amorphous In-Ga oxide (In:Ga = 1:2), H atom (of a hydroxyl; nearest O at 0.994 and 1.68 Å; its O has Ga at 1.86 Å (which has 4 O), Ga at 1.88 Å (5 O)) at interstitial H (charge +1; as a hydroxyl; nearest metals Ga at 2.5 Å, Ga at 2.6 Å, Ga at 2.8 Å, Ga at 2.9 Å and In at 3.1 Å) by LAK on r2SCAN geometries (remark: such values missed their lab check, which had only other elements; a learned potential made the glass; includes a lasting rearrangement of the glass) → electric quadrupole coupling constant C_Q of the ²H nucleus 0.203 MHz, EFG asymmetry parameter η 0.08
amorphous indium zinc oxide with an atomic In:Zn ratio of 1:3, H atom (neighbours Zn at 1.62 Å (which has 3 O), Zn at 1.87 Å (4 O), In at 2.32 Å (4 O); nearest O at 2.47 and 2.60 Å) at an O vacancy holding one H (charge -1; as H on metal; the missing O was bonded to 2 In and 1 Zn; nearest metals Zn at 1.9 Å, In at 2.1 Å, In at 2.2 Å, Zn at 2.6 Å and Zn at 2.9 Å) by LAK on r2SCAN geometries (remark: such values missed their lab check, which had only other elements; a learned potential made the glass; it may ionize in a larger cell; metals trap two of the electrons, and in HSE06 such forms are almost never as stable as charge +1) → electric quadrupole coupling constant C_Q of the ²H nucleus 0.063 MHz, EFG asymmetry parameter η 0.32
amorphous gallium zinc oxide with an atomic Ga:Zn ratio of 1:1, H atom (of a hydroxyl; nearest O at 0.984 and 1.98 Å; its O has Zn at 1.96 Å (which has 3 O), Zn at 2.13 Å (4 O), Zn at 2.25 Å (4 O)) at an O vacancy holding two H (charge +2; as one H on metal and a hydroxyl; the missing O was bonded to 1 Ga and 2 Zn; nearest metals Ga at 1.7 Å, Zn at 2.1 Å, Zn at 2.1 Å, Zn at 2.9 Å and Zn at 3.8 Å) by LAK on r2SCAN geometries (remark: such values missed their lab check, which had only other elements; a learned potential made the glass) → electric quadrupole coupling constant C_Q of the ²H nucleus 0.242 MHz, EFG asymmetry parameter η 0.02
amorphous gallium zinc oxide with an atomic Ga:Zn ratio of 2:1, H atom (of a hydroxyl; nearest O at 0.993 and 1.68 Å; its O has Ga at 1.84 Å (which has 4 O), Ga at 1.92 Å (5 O)) at interstitial H (charge +1; as a hydroxyl; nearest metals Ga at 2.3 Å, Ga at 2.4 Å, Ga at 2.6 Å, Ga at 3.3 Å and Ga at 3.3 Å) by LAK on r2SCAN geometries (remark: such values missed their lab check, which had only other elements; a learned potential made the glass) → electric quadrupole coupling constant C_Q of the ²H nucleus 0.208 MHz, EFG asymmetry parameter η 0.14
amorphous In-Zn oxide (In:Zn = 2:1), H atom (of a hydroxyl; nearest O at 0.992 and 1.74 Å; its O has In at 2.14 Å (which has 5 O), In at 2.24 Å (6 O)) at two interstitial H from a split H2 (charge 0; as one H on metal and a hydroxyl; the metals nearest to either H are Zn at 1.6 Å, Zn at 1.7 Å, In at 2.6 Å, Zn at 2.6 Å and In at 2.6 Å) by r²SCAN (remark: such values missed their lab check, which had only other elements; a learned potential made the glass) → electric quadrupole coupling constant C_Q of the ²H nucleus 0.212 MHz, EFG asymmetry parameter η 0.05
amorphous indium gallium oxide with an atomic In:Ga ratio of 3:1, H atom (neighbours Ga at 1.81 Å (which has 4 O), In at 1.96 Å (5 O), In at 2.23 Å (5 O); nearest O at 2.44 and 2.49 Å) at an O vacancy holding one H (charge +1; as H on metal; the missing O was bonded to 3 In and 1 Ga; nearest metals Ga at 2.0 Å, In at 2.1 Å, In at 2.2 Å, In at 2.4 Å and In at 3.6 Å) by LAK on r2SCAN geometries (remark: such values missed their lab check, which had only other elements; a learned potential made the glass) → electric quadrupole coupling constant C_Q of the ²H nucleus -0.029 MHz, EFG asymmetry parameter η 0.88
amorphous In-Ga-Zn-O (In:Ga:Zn = 5:1:3), H atom (neighbours Zn at 1.66 Å (which has 3 O), Zn at 1.77 Å (4 O); nearest O at 2.76 and 2.82 Å) at an O vacancy holding one H (charge -1; as H on metal; the missing O was bonded to 2 In and 2 Zn; nearest metals Zn at 1.7 Å, Zn at 2.0 Å, In at 2.3 Å, In at 2.4 Å and Ga at 3.5 Å) by HSE06 on r2SCAN geometries (remark: such values missed their lab check, which had only other elements; a learned potential made the glass; it may ionize in a larger cell; metals trap two of the electrons, and in HSE06 such forms are almost never as stable as charge +1) → electric quadrupole coupling constant C_Q of the ²H nucleus 0.062 MHz, EFG asymmetry parameter η 0.35
amorphous Ga-Zn oxide (Ga:Zn = 5:1), H atom (neighbours Ga at 1.56 Å (which has 3 O); nearest O at 2.35 and 2.59 Å) at interstitial H (charge -1; as H on metal; nearest metals Ga at 1.6 Å, Ga at 2.6 Å, Ga at 2.7 Å, Ga at 2.8 Å and Zn at 2.9 Å) by r²SCAN (remark: such values missed their lab check, which had only other elements; a learned potential made the glass; usually not the lowest form at this charge) → electric quadrupole coupling constant C_Q of the ²H nucleus 0.071 MHz, EFG asymmetry parameter η 0.06
amorphous In-Ga-Zn-O (In:Ga:Zn = 2:1:1), H atom (of a hydroxyl; nearest O at 0.981 and 2.00 Å; its O has Ga at 1.88 Å (which has 4 O), Ga at 1.92 Å (5 O)) at interstitial H (charge +1; as a hydroxyl; nearest metals Ga at 2.4 Å, Ga at 2.6 Å, Ga at 2.8 Å, In at 3.1 Å and Zn at 3.1 Å) by LAK on r2SCAN geometries (remark: such values missed their lab check, which had only other elements; a learned potential made the glass) → electric quadrupole coupling constant C_Q of the ²H nucleus 0.245 MHz, EFG asymmetry parameter η 0.09
a-Ga2O3, H atom (of a hydroxyl; nearest O at 0.979 and 2.00 Å; its O has Ga at 1.82 Å (which has 4 O), Ga at 2.04 Å (4 O)) at interstitial H (charge -1; as a hydroxyl; nearest metals Ga at 2.4 Å, Ga at 2.6 Å, Ga at 3.0 Å, Ga at 3.4 Å and Ga at 3.4 Å) by LAK on r2SCAN geometries (remark: such values missed their lab check, which had only other elements; a learned potential made the glass; metals trap two of the electrons; includes a lasting rearrangement of the glass) → electric quadrupole coupling constant C_Q of the ²H nucleus 0.254 MHz, EFG asymmetry parameter η 0.07